Calculations on MoO2Cl2 adsorbed on amorphous HfO2 with 6.7 F per nm² (1.19 nm² cell) with r2SCAN+rVV10 (remark: includes a rearrangement of the surface; one patch of a glass that a learned potential made; the slab has a lower form) yield a d(O_ads–Hf_surf), shortest of 2.10 Å, a d(Mo_ads–O_surf), shortest of 2.04 Å, a maximum Mo-O bond elongation upon adsorption of 7 % and a Bader net charge of the adsorbate of -0.09 e.